With r2SCAN, we obtain for LiCeSi₂ (Pnma) a mean Bader basin volume (Li) of 3.6 Å³, a mean Bader basin volume (Ce) of 22.5 Å³ and a mean Bader basin volume (Si) of 27.1 Å³.
With r2SCAN, we obtain for V₃RuRh₄ (Amm2) a mean Bader basin volume (V) of 9.6 Å³, a mean Bader basin volume (Ru) of 14.6 Å³ and a mean Bader basin volume (Rh) of 16.1 Å³.